| crystal | space group | method | volume-normalized absorption cross section of a small nanosphere in water (400–700 nm) [μm²/μm³] | volume-normalized absorption cross section of a small nanosphere in water (700–1350 nm) [μm²/μm³] |
|---|---|---|---|---|
| NdCrGe3 | P63/mmc | r2SCAN | 9.7 | 3.2 |
| Li8Hg3 | R-3m | r2SCAN | 61 | 1.6 |
| hexagonal Y3NiIr2Al3 | P-62m | r2SCAN | 13 | 4.9 |
| orthorhombic Sc2Si3 | Fdd2 | r2SCAN | 12 | 4.1 |
| cubic CaYAl4 | F-43m | r2SCAN | 13 | 6.3 |
| orthorhombic TiRhZn2 | Pmmn | r2SCAN | 14 | 3.5 |
| monoclinic In5Ga4Sn2 | C2/m | r2SCAN | 5.3 | 1.4 |
| orthorhombic La3Mg2Zn9 | Immm | r2SCAN | 16 | 4.4 |
| orthorhombic Cu6AuGa2 | Immm | r2SCAN | 22 | 2.3 |
| orthorhombic CaYGa | Pnma | r2SCAN | 18 | 3.8 |
| La2NiPdSi4 | Amm2 | r2SCAN | 17 | 6.7 |
| trigonal NaLaCu2P2 | P-3m1 | r2SCAN | 11 | 2.5 |
| hexagonal MgRh6P4 | P-6m2 | r2SCAN | 12 | 5.8 |
| hexagonal BaAg2Al3 | P6/mmm | r2SCAN | 18 | 4.2 |
| monoclinic CaMg3Sn2 | C2/m | r2SCAN | 10 | 3.2 |
| hexagonal Sr2Cu2SbAs | P-6m2 | r2SCAN | 12 | 0.59 |
| tetragonal NaHg6Tl | P4/mmm | r2SCAN | 16 | 6.7 |
| orthorhombic Ba2PdAg3 | Fmmm | r2SCAN | 26 | 7.7 |
| tetragonal Y5PtZn4 | P4/mmm | r2SCAN | 19 | 7.2 |
| orthorhombic CaAl | Cmcm | r2SCAN | 22 | 4.9 |
| hexagonal ZrCuAu | P-6m2 | r2SCAN | 15 | 4.7 |
| ScRh3Si2 | Imma | r2SCAN | 15 | 5.0 |
| orthorhombic La2Ru | Pnma | r2SCAN | 13 | 4.9 |
| tetragonal Mn2MoGa | P4/mmm | r2SCAN | 9.6 | 5.4 |